## OSe5Ti6 (No. 189)
vdW-DF-cx results
remark: doubtful: it includes the strain energy of another functional's geometry
mixing energy relative to TiO and TiSe in the P-6m2 structure: 168.0 meV/atom